Computed values

Formula	System	Method	Remark	Result
fluorosilicate glass (SiOF) with 7% F (modelled as Si36F8O68)	reaction Si-F + HBr → Si-Br + HF of one molecule with one Si-F bond, at one 1.58 Å bond picked for a low product, with the attacked Si bonded to 1 F and 3 O, and the leaving F to 1 Si, at the transition state	r2SCAN+rVV10	the glass is a bond-switching model	imaginary wavenumber with the rest of the glass held still 437 cm-1; distance from the attacked Si to the leaving F 1.81 Å; distance from the attacked Si to the molecule's Br 2.60 Å; distance from the molecule's Br to the transferred H 1.60 Å; distance from the leaving F to the transferred H 1.25 Å
porous OSG (SiCOH) with CH3/Si = 2/3 (Si₂₇C₁₈O₄₅H₅₄ cell)	reaction Si-CH3 + HF → Si-F + CH4 of one molecule with one Si-CH3 bond, at one 1.84 Å bond picked for a low product, with the attacked Si bonded to 3 O and 1 C, and the leaving C to 3 H and 1 Si at angles of 109°, 111° and 113° to the bond, at the transition state	r2SCAN+rVV10	the glass is a bond-switching model	imaginary wavenumber with the rest of the glass held still 591 cm-1; distance from the attacked Si to the leaving C 2.11 Å; distance from the attacked Si to the molecule's F 2.03 Å; distance from the molecule's F to the transferred H 1.25 Å; distance from the leaving C to the transferred H 1.27 Å
amorphous silicon oxycarbide with 9% C and no H (modelled as Si42C10O64)	reaction Si-C + NH3 → Si-NH2 + H-C of one molecule with one Si-C bond, at one 1.89 Å bond picked as typical, with the attacked Si bonded to 3 O and 1 C, and the leaving C to 4 Si at angles of 107°, 114° and 117° to the bond, at the transition state	r2SCAN+rVV10	the glass is a bond-switching model	imaginary wavenumber with the rest of the glass held still 411 cm-1; distance from the attacked Si to the leaving C 2.92 Å; distance from the attacked Si to the molecule's N 1.83 Å; distance from the molecule's N to the transferred H 1.11 Å; distance from the leaving C to the transferred H 1.60 Å
amorphous SiBCN with 8 at.% H (Si₂₈B₂₄N₅₄C₈H₁₀ model)	reaction B-N + H2 → B-H + H-N of one molecule with one B-N bond, at one 1.4 Å bond picked as typical, with the attacked B bonded to 2 N and 1 C, and the leaving N to 1 H, 1 B and 1 Si at angles of 120° and 123° to the bond, at the transition state	r2SCAN+rVV10	the glass is a bond-switching model; the attacked bond doesn't fully break	imaginary wavenumber with the rest of the glass held still 1470 cm-1; distance from the attacked B to the leaving N 1.52 Å; distance from the attacked B to the molecule's attacking H 1.57 Å; distance from the molecule's attacking H to the transferred H 1.09 Å; distance from the leaving N to the transferred H 1.28 Å
amorphous SiO2	reaction Si-O + NH3 → Si-NH2 + H-O of one molecule with one Si-O bond, at one 1.63 Å bond picked as typical, with the attacked Si bonded to 4 O, and the leaving O to 2 Si at an angle of 126° to the bond, at the transition state	r2SCAN+rVV10	a learned potential made the glass	imaginary wavenumber with the rest of the glass held still 163 cm-1; distance from the attacked Si to the leaving O 2.46 Å; distance from the attacked Si to the molecule's N 1.84 Å; distance from the molecule's N to the transferred H 1.08 Å; distance from the leaving O to the transferred H 1.46 Å
amorphous SiOCN with 11 at.% H (Si₄₀O₄₀N₁₈C₁₀H₁₄ model)	reaction Si-O + H2 → Si-H + H-O of one molecule with one Si-O bond, representative site, bond length 1.62 Å, first shell of attacked Si: 3 O + 1 N, first shell of leaving O: 2 Si at 120° to the bond, transition-state value	r2SCAN+rVV10	the glass is a bond-switching model; the attacked bond doesn't fully break	imaginary wavenumber with the rest of the glass held still 918 cm-1; distance from the attacked Si to the leaving O 1.77 Å; distance from the attacked Si to the molecule's attacking H 1.69 Å; distance from the molecule's attacking H to the transferred H 1.24 Å; distance from the leaving O to the transferred H 1.09 Å
organosilicate glass (SiCOH) with one methyl group to each Si (modelled as Si22C22O33H66)	reaction Si-CH3 + H2 → Si-H + CH4 of one molecule with one Si-CH3 bond, at one 1.85 Å bond picked as typical, with the attacked Si bonded to 3 O and 1 C, and the leaving C to 3 H and 1 Si at angles of 110°, 111° and 112° to the bond, at the transition state	r2SCAN+rVV10	the glass is a bond-switching model; other bonds change too	imaginary wavenumber with the rest of the glass held still 1257 cm-1; distance from the attacked Si to the leaving C 2.20 Å; distance from the attacked Si to the molecule's attacking H 1.67 Å; distance from the molecule's attacking H to the transferred H 1.11 Å; distance from the leaving C to the transferred H 1.36 Å
amorphous silicon nitride with excess silicon and 13 at.% incorporated H (SiN:H, simulated as Si₅₂N₅₆H₁₆)	reaction Si-N + NH3 → Si-NH2 + H-N of one molecule with one Si-N bond, at one 1.71 Å bond picked as typical, with the attacked Si bonded to 1 H and 3 N, and the leaving N to 3 Si at angles of 115° and 118° to the bond, at the transition state	r2SCAN+rVV10	the glass is a bond-switching model; the attacked bond doesn't fully break	imaginary wavenumber with the rest of the glass held still 988 cm-1; distance from the attacked Si to the leaving N 1.87 Å; distance from the attacked Si to the molecule's N 1.89 Å; distance from the molecule's N to the transferred H 1.45 Å; distance from the leaving N to the transferred H 1.15 Å